crystal	space group	system	method	result
rhombohedral Pt₃SiGe₄	No. 160	-	DFT-r2SCAN	atomic volume 19.5 Å3/atom
D022 Al₃V	-	(110) in-plane biaxial strain of -0.5%	DFT (LDA)	lowest zone-centre optic mode frequency (negative when imaginary) 227.6 cm^-1
monoclinic InBiSb₂S₆	No. 8	pressure: 2 GPa	rVV10	lowest zone-centre optic mode frequency (negative when imaginary) 51.64 cm^-1
tetragonal In₂CuAgS₄	No. 121	-	SevenNet-l3i5 (machine-learned potential)	atomic volume 23.4 Å3/atom